Crystal	Case	Method	Remark	Result
freestanding (100)-oriented Hf0.5Zr0.5O2 thin film 6 cation layers thick, cut from the ferroelectric orthorhombic Pca2_1 phase	bare slab strained biaxially to -3%, with c as the polar axis and Hf planes alternating with Zr planes	one-shot HSE06 on r²SCAN+rVV10 orbitals and geometries	not checked against measurements	surface energy σ (mean of both faces, relative to the equally strained crystal) 1.49 J/m2; excess energy over the strain-free bulk monoclinic polymorph (P21/c) 522.7 meV per cation; ΔE_bulk of the parent crystal at the same strain vs. the strain-free m-phase (P21/c) 151.1 meV per cation
slab model of the tetragonal ZrO2 (101) surface (P42/nmc, free-standing, 5 cation layers)	indexing cell 3.6 Å × 3.6 Å × 5.2 Å, H2O uptake of 5 per 45 Å² per side	PBEsol on r²SCAN+rVV10 geometries	the same calculation in r2SCAN+rVV10 missed its lab check	surface energy σ (mean of both faces, relative to the crystal and free H2O at 0 K) -0.60 J/m2; integral adsorption energy per H2O, starting from the uncovered film (negative for exothermic uptake) -1.016 eV
freestanding (101)-oriented HfO2 thin film 4 cation layers thick, cut from the ferroelectric orthorhombic Pca2_1 phase	c-axis polarization, per 36 Å² cell: 1 extra OH⁻ on the positive side, 1 extra H⁺ on the negative side	PBEsol on r²SCAN+rVV10 geometries	not checked against measurements	surface energy σ (mean of both faces, relative to the crystal and free H2O at 0 K) 1.22 J/m2; energy above the monoclinic bulk (space group P21/c), with H2O referenced to the free molecule at 0 K 753.5 meV per cation; ΔE_bulk of the parent phase relative to the m-phase (P21/c) 60.0 meV per cation; formation energy per pair of surface charges from the clean film and H2O (negative when energetically favoured) -2.665 eV
unsupported AlN(110) film (NaCl structure, Fm-3m, 7 cation layers)	unpassivated	one-shot HSE06 on r²SCAN+rVV10 orbitals and geometries	not checked against measurements	surface energy σ (mean of both faces) 3.54 J/m2; formation energy E_f with respect to bulk wurtzite (P63mc) 1040.4 meV per cation; energy of the crystal that it was cut from relative to the bulk wurtzite (P63mc) phase 314.4 meV per cation